Within LDA, Sn5SiP6 in Cm (remark: doubtful: it includes the strain energy of another functional's geometry) is found to have an E_form of 0.05 eV/atom.